Formula & Space group & System & Method & Result \\
\hline
In2TaSe2 & R3m & - & r2SCAN & volume per atom 24.4 Å3/atom \\
ordered K₁.₅Na₁.₅Ni₂O₄ & P1, #1 & temperature: 300 & r2SCAN+U & four-phonon contribution to the total scattering rate of heat-carrying phonons at room temperature (BTE, r2SCAN+U) 15.7 %; MFP above which phonons contribute half of κL at room temperature from the Boltzmann transport equation with r²SCAN+U 3.6 nm \\
LiGaTe₂ & P3m1, #156 & - & r2SCAN+rVV10 & E_f -0.59 eV/atom \\
CaHf₃S₆ & C2/m, #12 & - & PBEsol & shear modulus 37 GPa; Young's modulus 89 GPa \\
LiRu8N & P3m1 & - & r2SCAN & net magnetic moment μ 0.00 μB/atom \\
Sr₃Ni₆Sb₄As₂ & Immm, #71 & - & r2SCAN & density 6.93 g/cm^3; decomposition energy (negative if stable) 25 meV per atom; E_coh 3.90 eV/atom; DOS at EF 0.51 per eV per atom \\
MgAlIrS₄ (0 0 1) & Imma, #74 & - & r2SCAN & surface energy per unit area 0.83 J m⁻² \\
CsKPb₂O₃ & P2₁3, #198 & temperature: 300 & Boltzmann equation in PET-MAD, on a structure that the potential relaxed and DFT didn't & phonon ⟨Γ/ω⟩ at room temperature (MLIP, BTE) 20.52 % \\